First-principles data

Crystal	Theory	Remark	Reaction energy relative to isolated adsorbed species, without coadsorbate interactions [eV]
CO$_2$(a) → CO(a) + O(a) on the Al-terminated (10-11) face of Ni$_2$Al$_3$	r2SCAN+rVV10//rev-vdW-DF2	not checked against measurements	-1.11